Calculated properties

ωB97X-D3(BJ) predicts that the gas-phase reaction Ru(C2H5)Cp(CO)2 + GeH₄ → RuHCp(CO)2 + GeH₃CH₂CH₃ has an entropy of reaction at 298 K and 1 bar of 31.4 J/(mol K) and a zero-point vibrational energy contribution to the heat of reaction of 2.4 kJ/mol.

HSE06-D3(BJ)//r²SCAN+rVV10 gives the reaction SbH3(g) → SbH2* + H* (dissociative adsorption) at the two atoms of the upper terrace's last dimer (bare Si and bare Si) on clean stepped Si(001)-2×1 with rebonded SB steps (4.73 nm² surface cell) (remark: not checked against measurements; the steps were kept buckled, though a level form with spins is lower in some methods) a product energy referenced to the separated reactants of -2.67 eV.

binary-encounter-Bethe (BEB) theory on G0W0 levels//ωB97X-D3(BJ) gives gaseous MoPhCl5 (name: pentachloro(phenyl)molybdenum) (remark: not checked against measurements) a total EI cross section (70 eV) of 36.7 Å², a total EI cross section (100 eV) of 35.2 Å², a total EI cross section (200 eV) of 27.3 Å², a total EI cross section (500 eV) of 15.7 Å² and a total EI cross section (1000 eV) of 9.46 Å².

r²SCAN+rVV10 gives the band of the bend of OH bonded to Hf (the higher in wavenumber of 2 such; one mode per cell) at the reacting site after the step Hf-O-H* + SiMe3(NMe2) → Hf-O-SiMe3* + HNMe2 (earlier: HfCl4 binds at O-H and loses Cl as HCl, then H2O replaces the grafted group's Cl with OH, releasing HCl (three times)) on α-cristobalite SiO₂(101) surface with 4.9 single silanol groups per nm² (cell area 1.6 nm²) (remark: not checked against measurements; the product may have lower forms; less sure, as it couples to atoms that were held) a surface-normal component of the infrared intensity per cell of 1.8 km/mol.

r²SCAN predicts that a Zn atom (bonded to 3 O; 3.81 Å from the defect) at interstitial H (charge +1; as a hydroxyl; nearest metals Zn at 2.4 Å, Zn at 2.4 Å, In at 2.5 Å, In at 2.6 Å and In at 2.7 Å) in amorphous In-Ga-Zn oxide (In:Ga:Zn = 2:1:3) (remark: such values missed their lab check; a learned potential made the glass) has an electric quadrupole interaction constant C_Q(⁶⁷Zn) of 45.4 MHz and an asymmetry ηQ of the quadrupole coupling tensor of 0.88.

r²SCAN+rVV10 gives a rearranged form of bare C54-TiSi₂(001), after adsorbing 7.7 F per nm² (1.57 nm² surface cell) (remark: a rebuilt layer, which a real surface needn't reach) a mean net Bader charge of added F with 1 Si and 1 Ti neighbors of -0.87 e, a mean F-Ti bond length for added F bonded to 1 Si and 1 Ti of 2.220 Å and a mean F–Si distance for added F bonded to 1 Si and 1 Ti of 1.638 Å.

RPBE//rev-vdW-DF2 predicts that *CH₃O → *CH₃ + *O on Mo₅Si₃(110) (Si-terminated) (remark: not checked against measurements) has a ΔE of reaction with adsorbates at infinite separation of -0.84 eV.

PBEsol on HSE06 geometries predicts that a Mo_Si center in 4H-silicon carbide (4H polytype, charge +1, spin 1/2, on the quasi-cubic site of Si, about Cs symmetry, nucleus: Mo with 4 C at 1.97 to 2.01 Å, part of the defect and with the most spin) (remark: a mean over unlike nuclei or directions) has an atomic spin population (Voronoi partitioning) of 0.691 electrons.

harmonic transition-state theory on rev-vdW-DF2 predicts that dissociation of adsorbed cyclo[CH₂CH₂CHCHCH₂CHCHCH] into cyclo[CCHCH₂CH₂CHCHCH₂CH]* and H* on Pt(111) (remark: this method missed its lab check on barriers) has a log10(kf/s⁻¹) at 200 °C of 7.5, a log10(kf/s⁻¹) at 300 °C of 8.5, a log10(kf/s⁻¹) at 400 °C of 9.2 and a common logarithm of the rate constant of the back reaction in s⁻¹ per site, at 300 °C and unit coverages of 7.5.

r²SCAN-D4//ωB97X-D3(BJ) predicts that the gas-phase protolysis TaBr4Cl + HCl → TaBr3Cl2 + HBr (remark: the same calculation in ωB97M-V missed its lab check on activation energies) has an activation enthalpy at 298 K relative to the separated reactants on the singlet surface of 2.2 kJ/mol.

optB88-vdW//rev-vdW-DF2 gives dissociation of adsorbed cyclo[CH₂CH₂CH₂CH₂CH₂CH₂] into cyclo[CH₂CH₂CH₂CH₂CH₂CH]* and H* on Ir(100) (remark: not checked against measurements) a ΔE of reaction with adsorbates at infinite separation of -0.23 eV.

HSE predicts that Zn_Al–V_O in alpha-alumina (charge +2, spin 1/2, about C1 symmetry, nucleus: O with 3 Al at 1.87 to 2.02 Å and 1 Zn at 2.00 Å, with the most spin) has a smallest-magnitude principal value of the ¹⁷O hyperfine tensor of 5.31 MHz, a ¹⁷O HFC principal value Aii (second largest in magnitude) of 5.58 MHz, a principal component of A(¹⁷O) with the largest absolute value of -97.6 MHz and a core contribution to the ¹⁷O Fermi contact term of 28.8 MHz.